compound	space group	system	theory	remark	result
alpha-quartz SiO2	P3221	Zr on Si's site, charge -1, spin 1/2, about C2 symmetry, nucleus: O with 2 Si at 1.61 to 1.62 Å, 3.52 Å from the atom with the most spin, mean of 2 alike	PBEsol on HSE06 geometries	a lower, rearranged state exists	isotropic hyperfine parameter a for ¹⁷O -18.7 MHz; axial component of the ¹⁷O hyperfine tensor, (A∥ − A_iso)/2 -0.41 MHz; ¹⁷O quadrupole coupling constant -5.21 MHz; spin-up minus spin-down electron count in the atom's Voronoi cell 0.020 electrons
zinc-blende Si0.5Ge0.5	-	(V_{Si}–V_{Ge}) defect complex, an ordered alloy, charge -3, spin 1/2, about C1 symmetry, nucleus: Ge with 3 Si at 2.43 to 2.45 Å, 3.3 Å from the atom with the most spin	HSE	sensitive to the k-mesh; rough, as it's sensitive to the k-mesh; the isotropic part lacks core polarization	isotropic component of the germanium-73 hyperfine tensor -44.1 MHz; ⁷³Ge dipolar hyperfine constant T (A∥ = a_iso + 2T) -1.33 MHz
3C-silicon carbide	F-43m, No. 216	Ni_{i}, neutral, defect concentration 1 × 10²⁰ cm⁻³	HSE06 (partly with r2SCAN force constants) + T-matrix and Boltzmann transport	the same calculation in r2SCAN missed its lab check; may not be converged in the phonon mesh	phonon thermal conductivity at 300 K including only the defect's force-constant perturbation and not its mass 374 W/mK
a rearranged form of hydroxylated hexagonal La2O3(0001), with OH, after replacing 5.0 OH per nm² by Br	-	1.20 nm² cell	r2SCAN+rVV10	a rebuilt layer, which a real surface needn't reach	VBM of the upper half of the slab vs. vacuum -7.00 eV; lowest unoccupied eigenvalue of the upper half of the slab, aligned to the vacuum level -3.15 eV
OSG (SiCOH) with two methyl groups per three Si atoms (modeled as Si27C18O45H54)	-	one CO2 molecule, bottleneck of one cell, d(center–nearest atom) = 1.68 Å in the unperturbed host, guest–host d_min = 2.33 Å for O···H	PBE0-D3(BJ) on r2SCAN+rVV10 geometries	not checked against measurements; the glass is a bond-switching model	activation energy of permeability (peak of the lowest-barrier path across the glass, gas-phase reference) 0.12 eV; diffusion energy barrier ΔE_diff (top of the easiest pathway through the glass, with the lowest-energy site as zero) 0.47 eV
the aqueous cleavage of the Si-O bond of Si(OCH3)2(CH=CH2)-OCH3 by OH⁻	-	3 further explicit waters, etchant at 1 mol/L, associative path	ωB97M-V/C-PCM//B3LYP-D4	this method missed its lab check; the change with temperature is unreliable	log10(k_Eyring/s⁻¹) per bond at 80 °C with 1 mol/L etchant 0.2
InGaZnO4	P2/m	Fe on Ga's site, Ga and Zn ordered in rows, charge 0, spin 5/2, about Cs symmetry, nucleus: Zn with 4 O at 1.97 to 2.00 Å, 3.32 Å from the atom with the most spin, mean of 2 alike	DD-PBE0 on HSE06 geometries	the isotropic part lacks core polarization	isotropic part of the zinc-67 hyperfine coupling 1.08 MHz; axial component (A∥ − A_iso)/2 of the ⁶⁷Zn hyperfine tensor 0.23 MHz
gas-phase oxidative addition RhCp + CH4 → RhH(CH3)Cp	-	-	transition-state theory with Eckart tunneling on ωB97M-V//ωB97X-D3(BJ)	this method missed its lab check on rates; needs a change of spin, so may be far slower; may be far slower at low pressure	log10 of the HPL rate coefficient (cm³ molecule⁻¹ s⁻¹) on the singlet PES at 100 °C -14.9; log10 of the HPL rate coefficient (cm³ molecule⁻¹ s⁻¹) on the singlet PES at 200 °C -14.4; log10 of the HPL rate coefficient (cm³ molecule⁻¹ s⁻¹) on the singlet PES at 300 °C -14.1; log10 of the HPL rate coefficient (cm³ molecule⁻¹ s⁻¹) on the singlet PES at 400 °C -13.8
an isolated pair of neutral H and Cd atoms	-	lowest electronic state found, relative to the separate atoms	scalar-relativistic PBE0	not checked against measurements	interaction potential at an internuclear distance of 1.2 Å 2.395 eV; interaction potential at an internuclear distance of 1.3 Å 0.973 eV; interaction potential at an internuclear distance of 1.4 Å 0.089 eV; interaction potential at an internuclear distance of 1.5 Å -0.434 eV
hydroxylated wurtzite ZnO(0001) surface at a bridging OH coverage of 5.6 nm⁻²	-	band of the bend of OH bonded to three Zn (the lower in wavenumber of 2 such; one mode per cell), in-plane cell area of 1.1 nm²	GGA-PBEsol	not checked against measurements; the slab has an unscreened polarization field	surface-normal component of the infrared intensity per cell 0.0 km/mol
H2S adsorbed on the fluorinated m-HfO2(-111) surface with a surface F density of 18.3 nm⁻²	-	molecular adsorption, coverage 0.76 nm⁻²	r2SCAN+rVV10	the surface is metastable, as it has a lower form; a bond of the surface opens	shortest adsorbate–surface S–Hf distance 2.94 angstrom; largest change in S-H bond length on adsorption 0.006 angstrom
clean Rh(111)	-	Ge atom (in GeH; bonded to H, and to 3 Rh of the surface) of reacted GeH4 (split into GeH (on Rh) and 3 × H (on Rh)), θ = 1.01 nm⁻²	r2SCAN+rVV10	other products may be lower	d_Ge-H 1.53 angstrom; min. Ge-Rh bond length (to surface) 2.36 angstrom; length of the longest bond from germanium to surface rhodium 2.37 angstrom; height h above the top non-H atom of the adsorbate-free slab 1.8 angstrom
dissociation of adsorbed SiHCl2 into adsorbed SiCl2 and H on Si/Ti-terminated C54 TiSi2(131) (a < b < c setting)	-	-	optB88-vdW//rev-vdW-DF2	not checked against measurements	energy change of the surface reaction, each species adsorbed on its own -0.25 eV
polar orthorhombic (Pca21) ZrO2 with Ca on 3.12% of the cation sites and compensating vacancies on 1.56% of the O sites	-	(001)-oriented film, ε = -2% (biaxial), one Zr31CaO63 special quasirandom structure, monodomain, x1 along the long cell axis, x3 along P referenced to fluorite	GGA-PBEsol	not checked against measurements; functionals disagree widely	out-of-plane d33,f of a substrate-clamped film -1.98 pm/V
reaction Al(CH3CH(CH2)CH3)(CH2CHCH2)* → Al(CH2CHCH2)* + CH3CH(CH2)CH3* on Al/Ni-terminated NiAl(110)	-	-	rev-vdW-DF2	this method missed its lab check	activation energy from the adsorbed reactant 0.66 eV
O at the Σ9 (114)[1-10] symmetric tilt boundary in face-centred cubic Cu	-	interstitial site, solute coverage 0.92 atoms/nm²	LAK + Landauer transport	the same calculation in r2SCAN missed its lab check on pure metals' clean boundaries; a lower structure may exist; may not be converged	additional specific resistance due to the solute 0.103 fΩ m²; resistance-area product 0.225 fΩ m²; ⟨R⟩, average electron reflection probability 20.3 %; Landauer conductance per unit area 0.9004 ×10¹⁵ S/m²
α-alumina	-	(Ga_{Al}–C_{O}) defect complex, q = -2, point group C1	PBEsol at r2SCAN's lattice	the structure may be metastable in r2SCAN	length of the defect's C-Ga bond 1.853 angstrom
cyclo[CCCHCHCH]* → CCHCHCHC* on Si-terminated NiSi2(111)	-	-	RPBE//rev-vdW-DF2	not checked against measurements; the surface itself rearranges	energy change of the surface reaction, each species adsorbed on its own 1.23 eV
Sn substituting for Cu at the (101)[010] symmetric tilt grain boundary in θ-CuAl2	-	1.08 solute atoms per nm²	r²SCAN	a lower structure of the clean boundary exists	shortest tin-copper distance 2.59 angstrom; shortest tin-aluminum distance 2.69 angstrom; Q_Bader of solute Sn -1.01 e; GB expansion along the plane normal, referenced to the clean GB 0.21 angstrom
gas-phase electron-impact dissociative ionization RuH2(CO) + e⁻ → H⁺ + RuH(CO) + 2e⁻	-	-	CCSD(T)//ωB97X-D3(BJ)	not checked against measurements	Eth (thermochemical, 0 K) 16.57 eV
β-Si3N4(0001) with 6.0 surface NH2 and 6.0 surface NH species per square nanometre	-	reaction N-InMe2* + NH3 → N-InMe(NH2)* + CH4 (co-reactant's ligand exchange; following N-H* + InMe3 → N-InMe2* + CH4; the grafted In is bonded to one N and two NH2 of the surface), A = 1.50 nm² per surface cell	rev-vdW-DF2//r2SCAN+rVV10	r2SCAN+rVV10 missed its lab check on barriers	activation energy from the adsorbed state 1.31 eV; ΔETS with reactants at infinite separation as reference 0.93 eV; barrier for the back reaction of the adsorbed products 1.62 eV
H-terminated Ge(110)	-	reaction H* + H* → H2(g) (recombinative desorption) at two bonded surface atoms (Ge-H and Sn-H), A = 1.36 nm² per surface cell	HSE06-D3(BJ)//r2SCAN+rVV10 with a CCSD(T) cluster correction	not checked against measurements; the surface rearranged as it relaxed	reaction energy to the separated products 1.02 eV; reaction energy with products still adsorbed 0.95 eV; energy cost of desorbing the gaseous product from the surface 0.06 eV
gas-phase ion-pair formation e⁻ + SiMeEt → SiMe⁺ + C2H5⁻ + e⁻	-	-	ωB97M-V//ωB97X-D3(BJ)	not checked against measurements	Eth (thermochemical, 0 K) 10.07 eV
gaseous SnH2(OH)⁻	-	singlet, anion of: dihydrido(hydroxo)tin	ωB97X-D3(BJ)	-	center-to-ligand Sn-H separation 1.812 angstrom; R_Sn–O 2.080 angstrom; H-Sn-H bond angle 91 deg; minimum H-Sn-O angle 95 deg; largest H–Sn–O bond angle 96 deg
otherwise H-covered Si(001)-2×1	-	reaction SiH2Cl* → SiH* + HCl(g) (elimination from an adsorbed fragment; the group's Cl leaves with one of its own H atoms) at the two atoms of one dimer (Si-SiH2Cl and Si-H), 2.36 nm² cell	transition-state theory on r2SCAN+rVV10	not checked against measurements	log10 k (s⁻¹) for barrier crossing from the initial state of the path, 400 °C -7.3; log10 k (s⁻¹) for barrier crossing from the initial state of the path, 600 °C -2.5; log10 k (s⁻¹) for barrier crossing from the initial state of the path, 800 °C 0.6; log10 k (s⁻¹) for barrier crossing from the initial state of the path, 1000 °C 2.7
clean TiO2-terminated (001) surface of tetragonal SrTiO3	-	etch step *Ti + *OH + HCl(g) → *Ti-Cl + H2O(g) (HCl turning OH into H2O, with its Cl going to Ti; once the site has reacted with 1 HCl), surface area of 1.21 nm² per cell	RPBE//r2SCAN+rVV10	not checked against measurements; a barrierless path may exist; the barrier may be largely the molecule's release from another site	activation energy from the adsorbed state 0.34 eV; saddle-point energy relative to the separated reactants 0.03 eV; ETS − E_products(ads) 0.45 eV
reaction Nb(N(CH3)2)5(g) + 15/2 SiH2I2(g) → NbSi2(s) + 2 SiI4(g) + 7/2 SiI2(g) + 5 HCN(g) + 10 H2(g) + 5 CH4(g)	-	-	ωB97M(2) with measured sublimation enthalpies and rev-vdW-DF2's formation energy of the solid	the same calculation in ωB97M-V missed its lab check	reaction enthalpy ΔH at T = 298 K 7.45 eV
NiCl2 adsorbed on Ni-terminated δ-Ni2Si(100) (axes b < a < c)	-	-	optB88-vdW//rev-vdW-DF2	the same calculation in rev-vdW-DF2 missed its lab check	ΔE_ads (negative for stable adsorption) -3.79 eV; reaction energy of formation from solid nickel, gaseous HCl and gaseous H2 -2.52 eV
amorphous In-Ga-Zn oxide (In:Ga:Zn = 3:1:2)	-	O atom (neighbours Ga at 1.83 Å (which has 4 O), Ga at 2.02 Å (4 O), Zn at 2.12 Å (4 O), In at 2.14 Å (5 O); 1.69 Å from the defect) at an O vacancy (charge +2; the missing O was bonded to 1 In, 1 Ga and 2 Zn; nearest metals Ga at 1.9 Å, In at 2.4 Å, Zn at 2.4 Å, Zn at 2.9 Å and Zn at 3.0 Å)	LAK ΔSCF on r2SCAN geometries	not checked against measurements; a learned potential made the glass; includes a lasting rearrangement of the glass; without the cell's charged background, about 0.2 eV higher per unit of positive charge	O 1s core-level shift (CLS) from the mean O binding energy in the pristine film 0.84 eV
clean Ru(0001)	-	ordered monolayer of the phosphonic acid C2H7O3P (R-PO(OH)2 → RPO3H* + ½ H2, R = ethyl), molecules packed at 3.17 per nm², 1 to a cell	rev-vdW-DF2	this kind of calculation missed its lab check	film thickness from the topmost atom of the uncoated substrate to the topmost atom of the monolayer, ignoring hydrogen 4.9 angstrom
α-germanium	-	Si_{Ge}, at the measured lattice, charge 0, Td symmetry, local vibrational mode: the only one, 3-fold degenerate	r²SCAN	-	harmonic vibrational frequency shift on substituting ³⁰Si for the defect's ²⁸Si -10.2 cm⁻¹
gaseous SiCl2(PH3)	-	name: dichloro(phosphine)silicon	r2SCAN-D4//ωB97X-D3(BJ)	not checked against measurements	first vertical ionization energy 8.33 eV; AIE 7.59 eV; adiabatic electron affinity for forming the anion as weakly bound fragments 1.13 eV; VDE of the anionic complex of weakly interacting fragments 1.72 eV